First-principles data

SevenNet-l3i5 (machine-learned potential) run on RhNi3 (space group I4/mmm), (100) surface, 7.1 Å film finished: E_surf = 2.16 J/m2
BLYP run on BNaO4Ti (100) (space group I-4), 12.3 Å film finished: conduction band minimum below the vacuum level = 3.79 eV